clean Ru(0001), surface Ru atom (bonded to 9 Ru, and to I of the adsorbate; level with the adsorbate-free surface's top heavy atom; one of 5 alike) beside reacted SiH2I2 (split into Si (on Ru), 2 × H (on Ru) and 2 × I (on Ru)), coverage 0.99 per nm² by r²SCAN+rVV10 (remark: other products may be lower) -> smallest bond length d(Ru–Ru) 2.57 angstrom, upper end of the Ru–Ru bond-length range 2.73 angstrom, distance from surface Ru to the bonded I atom of the adsorbate 2.72 angstrom